Formula & Space group & System & Theory & Remark & Computed band gap [eV] \\
\hline
Ga3B2As5 & I-4m2 & on the lattice of Al3B2As5 & DFT (PBEsol) & doubtful: the gap is so narrow that the bands may be crossed or inverted & 0.1 \\